DFT results

a Si dangling bond (backed by three Si) with added CH3 near the HfO2/Si(001) interface (0.6 Å deep in Si, interface 1, top HfO2/Si(001) interface) was studied in DFT-r2SCAN (remark: one site in one model; the site was built around H, so may be tight; a lower structure may be missing; its depth differs with its charge; not checked against measurements), where its passivation reaction energy (negative if exothermic) exchanging atoms with graphite and H2 molecules (Fermi level at mid-gap of Si) equals -0.94 eV and its reaction energy for passivation by CH4 with release of 1/2 H2 (E_F at Si mid-gap, negative = exothermic) equals 0.30 eV.